[RPBE//rev-vdW-DF2] adsorbed CH3OH on Ni–Si-terminated NiSi(010) (lattice constants ordered b < a < c) (remark: the same calculation in rev-vdW-DF2 missed its lab check): adsorption energy ΔE_ads (exothermic negative) = -0.22 eV, formation energy relative to CH4(g), H2O(g) and H2(g) = 1.07 eV
[GGA-PBEsol] rock-salt MgO, Ni-for-Mg substitution, defect charge of +2: Ni self-force constant (same in all directions) = 28.8 eV/Å²
[DD-PBE0 on HSE06 geometries] HfZrO4 [Pc], C on O's site, polar orthorhombic phase, Hf and Zr in alternate (001) planes, charge -1, spin 1/2, on the O site with 2 Hf and 2 Zr at a mean 2.19 Å, about C1 symmetry, nucleus: Hf with 6 O at 2.08 to 2.31 Å and 1 C at 2.23 Å, 2.23 Å from the atom with the most spin (remark: this charge is never the stable one): Voronoi spin population of the atom = 0.041 electrons
[HSE06 on r2SCAN geometries] a-In–Ga–Zn–O with cation ratio In:Ga:Zn = 1:2:1, Ga atom (neighbours O at 1.85, 1.86, 1.89 and 1.90 Å; nearest metal Zn at 2.79 Å; 2.99 Å from the defect) at interstitial H (charge 0; as H on metal; nearest metals Zn at 1.8 Å, Ga at 2.5 Å, Ga at 2.9 Å, Ga at 3.0 Å and Ga at 3.1 Å) (remark: a learned potential made the glass; this method's Ga and In couplings were 30 to 70% too small in two measured radicals; the isotropic part lacks core polarization; this form is never the stable one in HSE06): Ga-69 isotropic HFCC = -16.8 MHz, ⁶⁹Ga hyperfine tensor principal component with the smallest absolute value = -16.3 MHz, intermediate-magnitude principal value of the ⁶⁹Ga hyperfine tensor = -17.0 MHz, gallium-69 principal hyperfine parameter A of largest magnitude = -17.2 MHz
[r2SCAN+rVV10] hydrogen-terminated germanium (111) with one Ge-H bond per top-layer atom, etch step (*Ge)SiI3 + I2(g) → *GeI + SiI4(g) (I2 breaking the last Si-Ge back bond), in-plane cell area of 1.25 nm²: change in outward dipole moment per cell after the reaction step and removal of any gaseous product, relative to the surface before the step = -0.03 e Å
[r²SCAN] amorphous Ga-Zn-O with Ga:Zn = 1:5, Ga atom (neighbours O at 1.82, 1.84, 1.88 and 1.93 Å; nearest metal Zn at 3.03 Å; 4.77 Å from the defect) at an O vacancy (charge +1; the missing O was bonded to 2 Ga and 1 Zn; nearest metals Ga at 1.8 Å, Ga at 2.0 Å, Zn at 2.6 Å, Zn at 3.0 Å and Zn at 3.4 Å) (remark: not checked against measurements; a learned potential made the glass; this method's Ga and In couplings were 30 to 70% too small in two measured radicals; the isotropic part lacks core polarization; this form is never the stable one in HSE06): Ga-69 isotropic HFCC = 57.9 MHz, ⁶⁹Ga hyperfine tensor principal component with the smallest absolute value = 54.4 MHz, intermediate-magnitude principal value of the ⁶⁹Ga hyperfine tensor = 54.6 MHz, gallium-69 principal hyperfine parameter A of largest magnitude = 64.7 MHz
[r²SCAN] amorphous In-Ga-Zn oxide (In:Ga:Zn = 3:1:2), O atom (bonded to 3 In and 1 Ga; 3.15 Å from the defect) at interstitial H (charge -1; as a hydroxyl; nearest metals Ga at 2.3 Å, In at 2.7 Å, In at 2.7 Å, Zn at 3.1 Å and In at 3.2 Å) (remark: not checked against measurements; a learned potential made the glass; metals trap two of the electrons, and in HSE06 such forms are almost never as stable as charge +1; includes a lasting rearrangement of the glass; without the cell's charged background, about 0.2 eV higher per unit of positive charge; with the core hole its sign may differ): O 1s BE shift (initial state only) vs. mean O BE of the defect-free film = -0.14 eV, ΔE_B(O 1s, initial state) with respect to the same site in the defect-free cell = 0.06 eV
[r2SCAN+rVV10] clean W(110) surface, reaction HfCl4 → HfCl3* + Cl* at a full inhibitor layer of hexafluoroacetylacetone (enol) (bound by Hhfac → C5HO2F6* + ½ H2; 2.0 per nm²), supercell area of 1.48 nm² (remark: an unconfirmed saddle): Bader net atomic charge of the reacting W at the saddle point = 0.36 e, Bader net atomic charge of the reacting Hf at the saddle point = 2.17 e, Bader net atomic charge of the reacting Cl at the saddle point = -0.58 e